Q: What does r2SCAN+rVV10 give for a surface O atom (bonded to H and 2 Zr; accepting an H bond from O, donating an H bond to O; 0.2 Å below the adsorbate-free surface's top heavy atom) beside reacted acetic acid (split into C2H3O2 (on Zr) and H (on O)) on OH-terminated m-ZrO2(001) (7.5 bridging OH nm⁻²) (adsorbed at a surface density of 0.93 × 10¹⁴ per cm²) (remark: other products may be lower)?
A: The bond length O-H is 1.01 Å, the bond length O-Zr is 2.14 Å, the hydrogen-bond length from H to its acceptor (accepted from O) is 1.85 Å and the hydrogen-bond length from H to its acceptor (donated to O) is 1.59 Å.

Q: What does r2SCAN+rVV10 give for a surface O atom (bonded to H and 3 In; 0.1 Å above the adsorbate-free surface's top heavy atom) beside reacted HCOOH (split into CHO2 (on In) and H (on O)) on (111)-oriented bixbyite In2O3 with a bare surface (adsorbed at a surface density of 0.56 × 10¹⁴ per cm²) (remark: other products may be lower)?
A: The bond length O-H is 0.96 Å, the shortest bond length O-In is 2.26 Å and the longest bond length O-In is 2.33 Å.